Relaxed structures from a DFT study of W on Si's site at the C core of the basal 30° Shockley partial in SiC (P63mc)

They can include metastable forms and reference structures, such as a clean host or a free molecule. Learned potentials proposed many of the starting structures, and made any amorphous part.

The defect in the dipole's cell (C448Si447W, charge -1, net moment 1 μB), relaxed in r2SCAN:
896
Lattice="19.1785 -20.1684 -0.681 18.2296 20.1684 0.7312 0 0 12.3107" pbc="T T T"
Si 11.777 0.275 0.05
C 19.055 -2.834 0.147
Si 20.818 -2.2 0.126
C 10.146 -0.444 0.141
C 15.384 -0.329 0.061
C 17.265 -17.957 0.196
Si 20.831 -17.332 0.203
C 20.898 -5.354 0.238
Si 19.106 -4.729 0.221
C 13.732 -2.854 0.247
C 24.434 -2.8 0.182
Si 15.481 -2.217 0.173
Si 26.209 -2.137 0.196
C 15.55 -15.435 0.287
C 20.884 -15.441 0.256
Si 19.112 -14.809 0.263
C 19.14 -12.913 0.292
C 24.499 -12.923 0.322
Si 15.584 -12.287 0.323
Si 20.925 -12.29 0.294
C 15.592 -10.403 0.321
C 20.932 -10.398 0.304
Si 17.369 -9.771 0.3
Si 22.714 -9.763 0.326
C 12.034 -7.892 0.348
C 17.361 -7.878 0.28
C 22.707 -7.861 0.318
Si 15.58 -7.257 0.291
Si 20.919 -7.244 0.282
C 15.56 -5.373 0.259
Si 13.776 -4.745 0.295
Si 24.474 -4.696 0.277
C 13.805 -12.904 0.362
C 10.258 -10.391 0.423
C 26.287 -10.401 0.39
Si 12.037 -9.772 0.37
Si 10.255 -7.277 0.408
Si 26.285 -7.212 0.395
C 10.252 -5.409 0.41
C 26.281 -5.299 0.359
Si 10.214 -2.252 0.364
Si 28.071 -9.767 0.457
C 28.066 -7.854 0.481
Si 8.482 -4.785 0.505
Si 29.894 -4.699 0.545
C 31.672 -5.35 0.599
C 8.478 -2.925 0.568
C 29.938 -2.801 0.605
C 3.211 -2.847 0.674
Si 4.991 -2.22 0.661
Si 31.751 -2.192 0.692
C 5.043 -0.326 0.777
C 31.877 -0.297 0.839
Si 3.308 0.313 0.793
Si 8.626 0.257 0.759
Si 35.416 0.321 0.843
Si 30.14 0.344 0.911
C 3.417 2.204 0.885
C 8.823 2.147 1.038
C 30.201 2.242 1.026
Si 7.041 2.797 0.963
Si 33.737 2.845 0.964
C 7.081 4.696 1.013
Si 5.3 5.341 0.976
Si 7.111 7.862 1.05
Si 28.479 2.972 1.142
Si 10.702 5.312 1.146
Si 32.016 5.375 1.069
C 10.694 7.225 1.14
C 28.49 4.827 1.162
Si 26.71 5.421 1.239
C 26.709 7.297 1.23
Si 12.475 7.857 1.213
Si 28.488 7.906 1.17
C 12.466 9.758 1.22
Si 24.926 10.4 1.225
C 24.928 12.28 1.22
C 25 2.252 1.314
C 12.5 4.69 1.266
C 23.184 4.753 1.32
Si 16.077 5.348 1.326
Si 21.405 5.372 1.34
C 16.053 7.246 1.285
C 21.385 7.264 1.309
Si 17.828 7.875 1.304
Si 23.154 7.897 1.283
C 17.818 9.765 1.294
C 23.149 9.775 1.265
Si 14.249 10.391 1.264
Si 19.596 10.398 1.293
C 14.253 12.292 1.285
C 19.602 12.291 1.302
Si 12.472 12.923 1.251
Si 17.826 12.914 1.311
Si 23.157 12.907 1.271
C 17.849 14.804 1.343
C 23.17 14.787 1.305
Si 16.079 15.438 1.342
Si 21.408 15.43 1.341
Si 25.075 0.353 1.435
C 14.346 2.191 1.418
C 19.71 2.215 1.423
Si 12.524 2.784 1.353
Si 17.919 2.835 1.42
Si 23.225 2.865 1.369
C 17.868 4.726 1.355
C 16.127 17.333 1.404
Si 17.918 17.963 1.423
C 23.346 -0.298 1.522
Si 19.807 0.32 1.525
C 17.993 19.858 1.503
C 18.059 -0.322 1.559
Si 14.453 0.294 1.585
C 19.925 -17.958 1.728
Si 18.163 -17.329 1.744
C 16.394 -2.846 1.712
C 21.733 -2.823 1.688
Si 18.149 -2.21 1.672
Si 23.502 -2.182 1.685
C 12.69 -0.349 1.669
C 18.212 -15.439 1.797
Si 16.445 -14.805 1.825
Si 21.789 -14.814 1.805
C 21.816 -12.914 1.833
Si 18.251 -12.29 1.835
C 18.26 -10.402 1.838
Si 20.039 -9.768 1.839
C 14.696 -7.883 1.84
C 20.031 -7.872 1.823
Si 18.248 -7.252 1.811
C 18.227 -5.365 1.772
C 23.583 -5.335 1.818
Si 16.44 -4.738 1.779
Si 21.783 -4.718 1.771
C 27.207 -2.721 1.816
Si 12.824 -2.228 1.787
C 16.47 -12.913 1.853
Si 12.924 -12.275 1.911
Si 23.605 -12.294 1.857
C 12.928 -10.399 1.901
C 23.61 -10.395 1.873
Si 14.703 -9.771 1.863
Si 25.394 -9.76 1.919
C 25.388 -7.847 1.923
Si 12.914 -7.264 1.874
Si 23.598 -7.231 1.862
C 12.898 -5.383 1.853
Si 11.117 -4.754 1.934
Si 27.191 -4.655 1.905
C 11.073 -2.851 1.942
Si 9.364 -9.773 1.969
C 9.362 -7.899 1.952
Si 7.588 -7.277 2.021
Si 28.965 -7.224 2.037
C 7.593 -5.408 2.048
C 28.975 -5.317 2.053
Si 5.835 -4.75 2.11
Si 7.646 -2.249 2.139
Si 29.05 -2.159 2.145
Si 32.58 -4.722 2.163
C 5.861 -2.859 2.176
C 32.629 -2.825 2.23
Si 2.342 -2.209 2.225
Si 34.428 -2.201 2.27
C 7.742 -0.356 2.294
C 2.403 -0.314 2.31
Si 0.657 0.318 2.326
Si 5.984 0.29 2.321
Si 27.635 0.55 2.347
C 34.515 -0.306 2.37
Si 32.759 0.329 2.405
Si 4.334 2.823 2.445
C 29.272 -0.293 2.456
C 6.106 2.183 2.467
C 32.842 2.219 2.498
C 4.387 4.718 2.499
Si 9.771 2.732 2.643
Si 31.091 2.861 2.567
C 9.792 4.655 2.647
C 31.124 4.75 2.614
Si 8 5.311 2.575
C 8.008 7.226 2.595
C 27.62 2.369 2.705
Si 29.37 5.419 2.693
C 29.377 7.295 2.701
Si 9.793 7.853 2.665
C 9.787 9.76 2.687
Si 25.852 2.918 2.824
C 25.828 4.791 2.796
Si 13.397 5.33 2.803
Si 24.055 5.397 2.843
C 13.378 7.234 2.766
C 18.722 7.255 2.849
C 24.043 7.281 2.82
Si 15.155 7.866 2.813
Si 20.494 7.884 2.845
Si 25.818 7.904 2.775
C 15.144 9.76 2.809
C 20.485 9.769 2.83
C 25.815 9.776 2.756
Si 11.569 10.394 2.75
Si 16.925 10.394 2.831
Si 22.262 10.402 2.81
C 11.569 12.302 2.776
C 16.93 12.291 2.845
C 22.265 12.288 2.812
Si 15.152 12.915 2.833
Si 20.494 12.914 2.841
C 11.604 2.136 2.892
C 22.36 2.23 2.926
Si 15.242 2.822 2.942
Si 20.58 2.847 2.947
C 15.195 4.715 2.866
C 20.53 4.736 2.89
Si 18.747 5.36 2.887
C 15.176 14.807 2.865
C 20.513 14.8 2.874
Si 18.747 15.435 2.892
C 26.055 -0.247 2.989
Si 22.449 0.335 3.04
C 17.045 2.206 2.969
C 18.788 17.328 2.952
C 15.419 -0.335 3.113
C 20.705 -0.312 3.082
Si 17.157 0.31 3.076
C 19.056 -2.835 3.225
Si 15.496 -2.223 3.24
Si 20.817 -2.2 3.204
C 17.265 -17.956 3.274
Si 20.83 -17.333 3.281
C 20.884 -15.441 3.334
Si 19.111 -14.809 3.341
C 15.568 -5.379 3.334
C 20.899 -5.354 3.316
Si 19.107 -4.729 3.299
C 13.752 -2.872 3.308
C 24.449 -2.787 3.259
Si 26.236 -2.118 3.28
Si 11.785 0.245 3.257
C 15.551 -15.434 3.364
C 13.806 -12.905 3.439
C 19.139 -12.913 3.37
C 24.499 -12.923 3.399
Si 15.585 -12.289 3.399
Si 20.925 -12.29 3.372
C 15.593 -10.405 3.396
C 20.932 -10.398 3.381
Si 12.037 -9.776 3.446
Si 17.37 -9.773 3.377
Si 22.714 -9.764 3.405
C 12.034 -7.897 3.424
C 17.364 -7.881 3.356
C 22.706 -7.863 3.396
Si 15.584 -7.262 3.368
Si 20.919 -7.245 3.36
C 26.283 -5.299 3.435
Si 13.786 -4.759 3.367
Si 24.48 -4.69 3.354
C 10.257 -10.393 3.5
C 26.288 -10.402 3.468
Si 28.07 -9.767 3.535
Si 10.251 -7.289 3.477
Si 26.285 -7.211 3.472
C 10.246 -5.424 3.479
C 28.067 -7.854 3.558
Si 8.476 -4.791 3.583
Si 29.893 -4.7 3.628
Si 10.229 -2.319 3.58
C 31.671 -5.35 3.678
C 8.471 -2.921 3.653
C 3.21 -2.846 3.747
C 29.934 -2.803 3.695
Si 4.99 -2.22 3.735
Si 31.746 -2.187 3.777
C 5.05 -0.327 3.828
C 31.857 -0.293 3.936
Si 3.31 0.311 3.856
Si 8.577 0.259 3.885
Si 35.416 0.321 3.921
Si 30.1 0.352 4.006
C 3.417 2.203 3.963
Si 7.031 2.8 4.044
Si 33.737 2.846 4.041
C 8.809 2.14 4.114
C 30.203 2.24 4.11
C 7.08 4.696 4.091
Si 5.298 5.342 4.054
Si 32.017 5.374 4.146
Si 7.112 7.859 4.128
C 10.213 -0.51 4.152
Si 28.474 2.928 4.229
C 28.486 4.802 4.244
Si 10.7 5.297 4.211
C 10.692 7.215 4.212
Si 28.487 7.906 4.247
C 12.506 4.689 4.332
Si 26.712 5.415 4.317
C 26.709 7.293 4.308
Si 12.474 7.854 4.288
C 12.465 9.756 4.298
C 23.149 9.774 4.343
Si 14.248 10.39 4.342
Si 24.926 10.398 4.303
C 24.926 12.277 4.298
Si 12.471 12.923 4.329
Si 23.157 12.908 4.346
C 25 2.261 4.388
Si 12.537 2.79 4.416
Si 23.225 2.865 4.444
C 17.869 4.726 4.433
C 23.183 4.753 4.397
Si 16.079 5.349 4.403
Si 21.405 5.372 4.417
C 16.054 7.246 4.362
C 21.384 7.264 4.386
Si 17.828 7.875 4.382
Si 23.153 7.896 4.361
C 17.818 9.765 4.371
Si 19.596 10.398 4.371
C 14.252 12.291 4.362
C 19.601 12.291 4.379
Si 17.826 12.914 4.389
C 17.849 14.803 4.421
C 23.17 14.789 4.378
Si 16.079 15.437 4.42
Si 21.407 15.431 4.417
Si 25.114 0.37 4.496
C 14.364 2.19 4.485
C 19.712 2.215 4.501
Si 17.922 2.835 4.497
C 16.127 17.332 4.481
Si 17.917 17.963 4.501
C 18.061 -0.321 4.637
C 23.365 -0.289 4.583
Si 14.544 0.293 4.636
Si 19.808 0.32 4.604
C 17.991 19.858 4.583
Si 18.152 -2.21 4.749
C 12.853 -0.373 4.709
C 19.926 -17.96 4.807
Si 18.164 -17.33 4.823
C 18.228 -5.366 4.85
Si 21.785 -4.717 4.847
C 16.398 -2.848 4.789
C 21.736 -2.82 4.763
Si 23.506 -2.174 4.758
C 18.213 -15.44 4.875
Si 16.445 -14.806 4.903
Si 21.789 -14.813 4.883
C 16.47 -12.913 4.932
C 21.817 -12.914 4.911
Si 18.251 -12.291 4.913
Si 23.607 -12.296 4.936
C 18.26 -10.403 4.916
Si 14.708 -9.779 4.94
Si 20.039 -9.769 4.917
C 14.709 -7.898 4.917
C 20.032 -7.873 4.901
Si 18.249 -7.254 4.889
Si 23.598 -7.231 4.938
C 12.932 -5.427 4.928
C 23.584 -5.335 4.892
Si 16.443 -4.74 4.857
C 27.197 -2.731 4.897
Si 12.879 -2.267 4.853
Si 12.924 -12.276 4.988
C 12.93 -10.4 4.979
C 23.61 -10.397 4.951
Si 9.364 -9.776 5.047
Si 25.394 -9.761 4.997
C 9.362 -7.902 5.029
C 25.389 -7.847 5
Si 12.931 -7.291 4.951
Si 11.156 -4.845 5
Si 27.188 -4.658 4.983
C 11.173 -3.017 4.994
Si 7.587 -7.28 5.098
Si 28.965 -7.225 5.115
C 7.588 -5.411 5.124
C 28.973 -5.321 5.132
Si 5.828 -4.756 5.187
Si 32.581 -4.724 5.24
Si 7.605 -2.251 5.21
Si 29.021 -2.148 5.224
C 5.84 -2.872 5.253
C 32.633 -2.828 5.306
Si 2.345 -2.209 5.302
Si 34.43 -2.202 5.347
C 7.611 -0.362 5.33
C 2.414 -0.314 5.385
C 34.521 -0.307 5.446
Si 0.662 0.317 5.403
Si 5.923 0.295 5.398
C 29.161 -0.263 5.516
Si 32.77 0.331 5.474
C 6.097 2.185 5.547
Si 4.332 2.827 5.526
C 32.846 2.22 5.576
Si 31.095 2.863 5.641
C 4.386 4.719 5.577
Si 9.799 2.729 5.708
C 9.8 4.65 5.719
C 31.125 4.751 5.691
Si 8.005 5.305 5.652
C 8.009 7.221 5.672
Si 9.794 7.848 5.74
C 27.591 2.372 5.778
Si 29.371 5.421 5.762
C 13.377 7.233 5.842
C 29.377 7.296 5.775
C 9.787 9.757 5.763
C 25.815 9.775 5.834
Si 11.569 10.392 5.827
C 10.253 -0.527 5.92
C 11.648 2.151 5.949
Si 25.838 2.928 5.899
C 15.196 4.715 5.943
C 25.822 4.797 5.876
Si 13.398 5.329 5.878
Si 24.051 5.4 5.921
C 18.722 7.255 5.928
C 24.041 7.282 5.897
Si 15.155 7.865 5.89
Si 20.494 7.883 5.923
Si 25.817 7.903 5.852
C 15.144 9.759 5.886
C 20.486 9.769 5.908
Si 16.925 10.393 5.908
Si 22.262 10.401 5.887
C 11.569 12.301 5.853
C 16.93 12.29 5.922
C 22.266 12.289 5.889
Si 15.152 12.914 5.911
Si 20.494 12.914 5.919
C 15.177 14.806 5.943
C 25.948 -0.285 6.045
C 17.049 2.207 6.047
C 22.364 2.229 6.005
Si 15.247 2.823 6.017
Si 20.581 2.846 6.026
C 20.53 4.735 5.968
Si 18.747 5.36 5.965
C 20.513 14.8 5.952
Si 18.747 15.435 5.97
C 18.789 17.329 6.029
Si 22.46 0.335 6.111
Si 27.59 0.554 6.142
C 15.436 -0.334 6.2
C 20.712 -0.311 6.16
Si 11.889 0.255 6.165
Si 17.168 0.311 6.163
C 19.056 -2.834 6.304
C 24.433 -2.8 6.338
Si 15.507 -2.223 6.322
Si 20.82 -2.199 6.282
C 17.265 -17.957 6.352
Si 20.833 -17.334 6.361
C 15.55 -15.435 6.442
C 20.885 -15.442 6.412
Si 19.113 -14.81 6.419
C 19.14 -12.914 6.448
C 17.366 -7.882 6.435
Si 15.587 -7.265 6.446
Si 20.92 -7.245 6.438
C 15.573 -5.382 6.413
C 20.899 -5.354 6.393
Si 13.793 -4.766 6.445
Si 19.107 -4.729 6.377
Si 24.474 -4.696 6.432
C 13.767 -2.878 6.392
Si 26.208 -2.137 6.351
C 13.805 -12.905 6.518
C 24.502 -12.929 6.476
Si 15.585 -12.29 6.479
Si 20.926 -12.291 6.451
C 15.594 -10.408 6.476
C 20.933 -10.399 6.46
C 26.288 -10.404 6.545
Si 12.038 -9.779 6.525
Si 17.371 -9.774 6.455
Si 22.715 -9.764 6.482
C 12.036 -7.902 6.502
C 22.707 -7.862 6.474
C 26.281 -5.299 6.515
Si 10.265 -2.34 6.477
C 10.257 -10.394 6.579
Si 28.071 -9.769 6.612
C 28.066 -7.855 6.636
Si 10.252 -7.3 6.558
Si 26.285 -7.212 6.55
C 10.249 -5.442 6.553
Si 8.484 -4.792 6.649
Si 29.894 -4.699 6.701
C 8.495 -2.919 6.694
C 31.672 -5.35 6.755
C 3.209 -2.848 6.827
C 29.938 -2.801 6.76
Si 4.989 -2.221 6.816
Si 31.751 -2.192 6.848
Si 8.659 0.219 6.806
C 5.044 -0.33 6.92
Si 3.311 0.31 6.944
C 31.876 -0.297 6.995
Si 35.415 0.32 6.999
C 3.42 2.202 7.044
Si 30.14 0.344 7.067
Si 7.057 2.775 7.116
Si 33.737 2.845 7.12
Si 5.307 5.333 7.131
C 8.853 2.106 7.174
C 30.201 2.242 7.181
C 7.093 4.681 7.167
Si 32.016 5.374 7.225
Si 7.114 7.857 7.205
Si 28.479 2.972 7.297
C 28.49 4.827 7.318
Si 10.703 5.297 7.288
C 10.692 7.215 7.288
Si 28.487 7.904 7.326
C 12.508 4.692 7.409
Si 26.71 5.42 7.395
C 16.053 7.246 7.44
C 26.708 7.296 7.386
Si 12.474 7.853 7.366
Si 23.154 7.896 7.439
C 12.465 9.755 7.375
C 17.818 9.764 7.449
C 23.149 9.774 7.421
Si 14.248 10.389 7.42
Si 19.596 10.398 7.449
Si 24.926 10.398 7.382
C 14.252 12.291 7.44
C 24.928 12.278 7.377
Si 12.472 12.923 7.407
Si 23.157 12.907 7.425
C 25 2.252 7.47
Si 12.546 2.796 7.489
Si 23.225 2.865 7.525
C 17.868 4.726 7.511
C 23.183 4.752 7.476
Si 16.078 5.348 7.481
Si 21.405 5.372 7.496
C 21.384 7.263 7.464
Si 17.828 7.875 7.46
C 19.601 12.29 7.457
Si 17.826 12.914 7.466
C 17.849 14.803 7.499
C 23.169 14.786 7.457
Si 16.079 15.437 7.498
Si 21.407 15.429 7.496
Si 25.074 0.352 7.591
C 14.365 2.192 7.56
C 19.711 2.216 7.579
Si 17.921 2.836 7.577
C 16.126 17.333 7.56
Si 17.917 17.963 7.579
C 12.784 -0.361 7.741
C 18.063 -0.321 7.722
C 23.345 -0.298 7.679
Si 14.514 0.295 7.702
Si 19.809 0.32 7.685
C 17.992 19.858 7.66
C 21.732 -2.823 7.845
Si 18.152 -2.209 7.831
Si 23.502 -2.182 7.841
C 19.926 -17.96 7.884
Si 18.164 -17.329 7.9
C 18.228 -5.365 7.928
Si 16.443 -4.739 7.937
Si 21.783 -4.718 7.927
C 16.398 -2.846 7.873
Si 12.856 -2.251 7.914
C 18.213 -15.44 7.953
Si 16.445 -14.806 7.981
Si 21.794 -14.817 7.96
C 16.47 -12.914 8.01
C 21.819 -12.917 7.988
Si 18.252 -12.291 7.991
Si 23.608 -12.297 8.012
C 18.26 -10.403 7.995
C 23.61 -10.398 8.028
Si 14.706 -9.776 8.018
Si 20.039 -9.769 7.994
C 14.704 -7.891 7.995
C 20.032 -7.872 7.978
Si 12.924 -7.28 8.028
Si 18.249 -7.253 7.967
Si 23.598 -7.231 8.017
C 12.918 -5.408 8.004
C 23.583 -5.335 7.973
C 11.129 -2.942 8.021
C 27.206 -2.721 7.971
Si 12.924 -12.276 8.068
C 12.929 -10.4 8.058
Si 9.365 -9.774 8.127
Si 25.394 -9.761 8.074
C 9.363 -7.901 8.112
C 25.388 -7.848 8.078
Si 11.141 -4.807 8.057
Si 27.191 -4.655 8.06
Si 7.59 -7.275 8.176
Si 28.965 -7.224 8.192
C 7.597 -5.402 8.2
C 28.975 -5.318 8.208
Si 5.833 -4.755 8.263
Si 32.58 -4.723 8.318
C 5.859 -2.872 8.324
Si 7.643 -2.255 8.264
Si 29.05 -2.159 8.3
C 7.734 -0.393 8.333
C 32.629 -2.825 8.386
Si 2.343 -2.21 8.379
Si 34.428 -2.202 8.426
C 2.408 -0.316 8.462
C 34.514 -0.307 8.526
Si 0.66 0.317 8.481
Si 6.016 0.278 8.454
Si 27.635 0.55 8.503
C 29.272 -0.293 8.611
Si 32.759 0.329 8.561
C 6.128 2.172 8.622
Si 4.349 2.816 8.601
C 32.842 2.219 8.654
Si 31.091 2.861 8.722
C 4.395 4.712 8.655
Si 8.007 5.302 8.73
Si 9.808 2.723 8.783
C 9.803 4.651 8.796
C 31.124 4.75 8.77
Si 29.369 5.418 8.849
C 8.01 7.22 8.75
Si 9.794 7.848 8.817
C 9.787 9.756 8.84
C 27.62 2.369 8.86
C 13.376 7.233 8.92
C 29.376 7.294 8.857
Si 25.818 7.903 8.931
C 25.815 9.775 8.912
Si 11.569 10.392 8.905
C 11.569 12.301 8.931
C 11.651 2.157 9.022
Si 25.852 2.918 8.979
C 15.193 4.714 9.022
C 20.529 4.736 9.047
C 25.828 4.791 8.952
Si 13.395 5.329 8.958
Si 18.745 5.36 9.044
Si 24.054 5.397 8.999
C 18.721 7.254 9.005
C 24.043 7.281 8.975
Si 15.154 7.865 8.968
Si 20.493 7.883 9.001
C 15.144 9.759 8.964
C 20.485 9.769 8.986
Si 16.925 10.393 8.986
Si 22.261 10.401 8.965
C 16.93 12.29 9
C 22.266 12.287 8.967
Si 15.152 12.915 8.989
Si 20.494 12.913 8.997
C 15.176 14.807 9.021
C 20.513 14.799 9.029
Si 18.747 15.435 9.047
C 26.055 -0.247 9.145
C 17.043 2.206 9.126
C 22.359 2.229 9.083
Si 15.242 2.822 9.099
Si 20.578 2.847 9.105
C 18.789 17.328 9.107
C 20.703 -0.312 9.243
Si 11.899 0.272 9.248
Si 17.149 0.31 9.24
Si 22.448 0.335 9.198
C 15.402 -0.33 9.277
C 17.265 -17.957 9.429
Si 20.835 -17.335 9.435
C 19.053 -2.834 9.385
C 24.449 -2.787 9.414
Si 15.489 -2.218 9.399
Si 20.816 -2.199 9.362
Si 26.236 -2.118 9.435
C 10.366 -0.605 9.383
C 15.551 -15.435 9.519
C 20.886 -15.443 9.488
Si 19.113 -14.81 9.496
C 19.14 -12.914 9.525
Si 20.926 -12.291 9.527
C 20.932 -10.399 9.537
Si 17.369 -9.772 9.533
C 17.363 -7.88 9.512
Si 15.583 -7.26 9.524
Si 20.919 -7.245 9.516
C 15.564 -5.375 9.491
C 20.897 -5.354 9.473
Si 13.781 -4.754 9.525
Si 19.105 -4.729 9.456
Si 24.48 -4.69 9.509
C 13.741 -2.861 9.468
C 13.806 -12.905 9.596
C 24.501 -12.926 9.554
Si 15.585 -12.288 9.556
C 15.593 -10.405 9.554
C 26.288 -10.402 9.622
Si 12.037 -9.773 9.603
Si 22.714 -9.764 9.559
C 12.035 -7.894 9.58
C 22.706 -7.863 9.551
Si 10.254 -7.28 9.635
Si 26.285 -7.212 9.626
C 10.255 -5.41 9.632
C 26.283 -5.299 9.591
Si 10.284 -2.383 9.609
C 10.257 -10.391 9.657
Si 28.071 -9.768 9.689
C 28.067 -7.854 9.713
Si 8.48 -4.781 9.736
C 31.671 -5.35 9.833
Si 29.893 -4.7 9.783
C 8.485 -2.898 9.795
C 3.213 -2.848 9.901
C 29.934 -2.803 9.85
Si 4.997 -2.225 9.884
Si 31.746 -2.187 9.932
C 5.065 -0.332 9.969
Si 3.321 0.308 10.005
C 31.857 -0.293 10.091
Si 35.418 0.321 10.076
C 3.424 2.2 10.116
W 8.863 0.168 10.154
Si 30.1 0.352 10.162
Si 7.056 2.785 10.196
Si 33.737 2.846 10.196
C 7.09 4.691 10.25
Si 5.305 5.337 10.21
C 8.887 2.213 10.316
C 30.203 2.24 10.265
Si 32.017 5.374 10.302
Si 7.113 7.859 10.282
Si 28.474 2.928 10.384
C 28.486 4.803 10.399
Si 10.701 5.301 10.372
C 10.691 7.218 10.366
Si 12.473 7.853 10.444
Si 28.487 7.907 10.404
C 24.999 2.261 10.544
C 12.504 4.694 10.49
Si 26.712 5.415 10.473
C 16.052 7.245 10.518
C 21.384 7.264 10.542
C 26.71 7.294 10.463
Si 17.827 7.875 10.538
Si 23.154 7.897 10.516
C 12.465 9.755 10.453
C 17.817 9.764 10.527
C 23.15 9.775 10.498
Si 14.248 10.39 10.497
Si 19.596 10.398 10.526
Si 24.927 10.4 10.459
C 14.252 12.291 10.518
C 19.602 12.29 10.535
C 24.929 12.28 10.454
Si 12.472 12.923 10.484
Si 17.827 12.914 10.544
Si 23.157 12.906 10.501
C 23.17 14.784 10.532
C 14.356 2.195 10.644
Si 12.535 2.797 10.578
Si 23.225 2.866 10.6
C 17.865 4.725 10.59
C 23.183 4.753 10.553
Si 16.075 5.347 10.56
Si 21.405 5.373 10.573
C 17.85 14.803 10.577
Si 16.079 15.437 10.575
Si 21.408 15.43 10.572
C 16.128 17.332 10.637
C 23.365 -0.289 10.739
Si 25.114 0.37 10.651
C 19.707 2.215 10.658
Si 17.916 2.834 10.656
Si 17.918 17.963 10.656
C 17.994 19.858 10.738
C 18.046 -0.32 10.801
Si 14.491 0.298 10.804
Si 19.798 0.319 10.764
C 21.736 -2.82 10.919
Si 18.142 -2.209 10.909
Si 23.507 -2.174 10.913
C 12.766 -0.342 10.864
C 19.928 -17.96 10.961
Si 18.165 -17.33 10.977
C 18.213 -15.44 11.03
Si 21.79 -14.814 11.038
Si 18.246 -7.251 11.045
C 18.223 -5.364 11.006
C 23.584 -5.335 11.048
Si 16.435 -4.735 11.015
Si 21.785 -4.717 11.003
C 16.384 -2.842 10.951
Si 12.844 -2.232 11.009
Si 16.445 -14.806 11.059
C 16.47 -12.913 11.088
C 21.817 -12.914 11.066
Si 12.924 -12.273 11.144
Si 18.251 -12.29 11.068
Si 23.607 -12.295 11.09
C 12.929 -10.397 11.135
C 18.26 -10.402 11.072
C 23.61 -10.396 11.106
Si 14.705 -9.773 11.096
Si 20.039 -9.768 11.072
C 14.702 -7.889 11.072
C 20.03 -7.872 11.056
Si 12.924 -7.274 11.107
Si 23.598 -7.231 11.093
C 12.917 -5.403 11.086
Si 27.188 -4.658 11.138
C 27.198 -2.731 11.052
Si 9.366 -9.768 11.204
Si 25.394 -9.76 11.151
C 9.366 -7.89 11.189
C 25.389 -7.847 11.155
Si 11.143 -4.796 11.164
C 11.133 -2.945 11.157
Si 7.589 -7.274 11.253
Si 28.965 -7.225 11.27
C 7.592 -5.403 11.28
C 28.973 -5.321 11.287
Si 5.826 -4.761 11.341
Si 32.581 -4.724 11.395
C 5.834 -2.883 11.406
Si 7.601 -2.276 11.397
Si 29.021 -2.148 11.379
C 32.634 -2.828 11.461
Si 2.349 -2.21 11.457
Si 34.43 -2.202 11.502
C 2.423 -0.314 11.538
Si 5.913 0.289 11.547
C 7.559 -0.434 11.617
C 34.522 -0.307 11.601
Si 0.667 0.316 11.557
Si 32.771 0.331 11.629
C 29.161 -0.263 11.671
C 6.105 2.182 11.697
C 32.846 2.22 11.731
Si 4.336 2.827 11.677
C 4.388 4.719 11.732
Si 31.095 2.864 11.796
C 31.125 4.751 11.847
Si 8.005 5.315 11.812
C 8.008 7.229 11.829
C 27.591 2.372 11.933
Si 9.814 2.777 11.907
C 9.804 4.687 11.897
Si 29.371 5.421 11.918
C 29.377 7.296 11.931
Si 9.794 7.851 11.897
C 9.787 9.759 11.919
C 25.822 4.797 12.031
Si 13.392 5.327 12.041
C 13.374 7.232 12
Si 15.153 7.865 12.046
Si 25.818 7.905 12.008
C 15.144 9.759 12.042
C 25.817 9.778 11.989
Si 11.57 10.393 11.983
Si 22.262 10.402 12.043
C 11.569 12.302 12.009
C 22.266 12.289 12.045
C 11.635 2.175 12.116
Si 25.838 2.929 12.054
C 15.19 4.713 12.102
C 20.53 4.735 12.123
Si 18.746 5.36 12.12
Si 24.052 5.401 12.076
C 18.722 7.255 12.083
C 24.043 7.284 12.053
Si 20.494 7.884 12.079
C 20.486 9.769 12.063
Si 16.925 10.393 12.064
C 16.93 12.29 12.078
Si 15.152 12.915 12.066
Si 20.495 12.914 12.074
C 15.177 14.806 12.098
C 20.515 14.8 12.107
Si 18.748 15.436 12.125
C 25.949 -0.285 12.2
C 17.037 2.206 12.206
C 22.363 2.23 12.16
Si 15.234 2.82 12.181
Si 20.58 2.846 12.181
C 18.792 17.33 12.185
C 20.711 -0.312 12.314
Si 17.137 0.31 12.325
Si 22.459 0.335 12.265
Si 27.59 0.554 12.297
